compound, case, functional, remark, In 1s XPS binding energy shift (initial-state approximation) referenced to the mean of all In sites in the defect-free film [eV], initial-state In 1s core-level binding energy shift relative to the same atom in the defect-free structure [eV]
"a-InGaZnO₄ (low density, 4.75 g/cc)", "In atom (with a share of the trapped electrons; neighbours O at 2.12, 2.14 and 2.19 Å; nearest metal Zn at 2.57 Å; 3.12 Å from the defect) at interstitial H (charge -1; as a hydroxyl; nearest metals Zn at 2.6 Å, In at 2.7 Å, Ga at 2.7 Å, Zn at 2.8 Å and Ga at 2.9 Å)", r²SCAN, "not checked against measurements; a learned potential made the glass; metals trap two of the electrons, and in HSE06 such forms are almost never as stable as charge +1; includes a lasting rearrangement of the glass; without the cell's charged background, about 0.2 eV higher per unit of positive charge; with the core hole its sign may differ", 0.21, 0.30